formula & case & theory & remark & a_iso(¹⁹F) [MHz] & axial component b of the fluorine-19 hyperfine interaction (A∥ = a_iso + 2b) [MHz] \\
\hline
4H-SiC & fluorine on the carbon site paired with nitrogen on the carbon site, 4H polytype, charge -1, spin 1/2, on the hexagonal site of C and the quasi-cubic site of C, about C1 symmetry, nucleus: F with 2 Si at 1.63 to 2.01 Å, part of the defect, 2.01 Å from the atom with the most spin & HSE06 & in a test radical the isotropic part was over 25% off the all-electron value & 22.6 & 37.6 \\
alpha-quartz SiO₂ & aluminum on the silicon site paired with fluorine on the oxygen site, charge +1, spin 1/2, about C1 symmetry, nucleus: F with 1 Si at 1.68 Å and 1 Al at 1.81 Å, part of the defect, 2.77 Å from the atom with the most spin & PBEsol on HSE06 geometries & HSE06, which gave the structure, may spread the hole too far; in a test radical the isotropic part was over 25% off the all-electron value & -7.87 & 1.04 \\
monoclinic HfO₂ & fluorine on the oxygen site, charge 0, spin 1/2, on the O site with 3 Hf at a mean 2.08 Å, about C1 symmetry, nucleus: F with 3 Hf at 2.18 to 2.26 Å and 1 O at 2.48 Å, part of the defect, 2.21 Å from the atom with the most spin & PBEsol on HSE06 geometries & in a test radical the isotropic part was over 25% off the all-electron value & 8.22 & 4.55 \\